Computed values

Crystal	Space group	Theory	Computed band-gap energy [eV]
Y3BiCu4W8O32	C2	HSE06	2.4